Formula; System; Functional; Remark; E − E(AbC AcB) [meV per unit cell]; Perpendicular distance between facing atomic planes of neighbouring layers [Å]; Dipole potential step (upper vacuum relative to lower vacuum) [mV]
antiparallel bilayer of CdI2-type ZnBr2 on HfSe2 with its upper layer shifted 7/12 of the cell's long diagonal from AbC CbA stacking; sites lettered from the bottom, anions upper-case, strained to a shared lattice, AbC AcB at 1/3; r2SCAN+rVV10; not checked against measurements; 13.11; 3.327; 64.8